Calculated properties

formula & space group & theory & result \\
\hline
indium telluride In$_{3}$Te$_{4}$ & R-3m & r²SCAN+rVV10 & exfoliation energy 18.3 meV/Å²; exfoliation energy without the dispersion term 3.96 meV/Å² \\
indium vanadium telluride In$_{2}$VTe$_{4}$ & P-3m1 & r²SCAN+rVV10 & exfoliation energy 15.5 meV/Å² \\
ScSb$_{3}$Te$_{6}$ & R-3m & r²SCAN+rVV10 & exfoliation energy 18.7 meV/Å²; depth of a free layer's highest filled level below the vacuum's 5.297 eV; net moment of a free layer 0 μB per nm²; calculated excess of a free layer's least direct gap over its band gap 0.23 eV; calculated excess of a free layer's band gap over the crystal's 0.16 eV \\
GeSiSe3 & C2/m & r²SCAN+D4 & exfoliation energy 16.9 meV/Å² \\
AlHS & Pnnm & r²SCAN+D4 & exfoliation energy 13.0 meV/Å²; exfoliation energy without the dispersion term 4.1 meV/Å² \\
barium oxide Ba$_{4}$O$_{3}$ & R-3m & r²SCAN+rVV10 & exfoliation energy 68.2 meV/Å²; exfoliation energy without the dispersion term 59.57 meV/Å² \\
α-germanium selenide & - & r²SCAN+D4 & exfoliation energy 26.8 meV/Å²; exfoliation energy without the dispersion term 13.38 meV/Å² \\
mercury neptunium oxide Hg$_{2}$NpO$_{4}$ & C2/c & r²SCAN+rVV10 & exfoliation energy 33.18 meV/Å² \\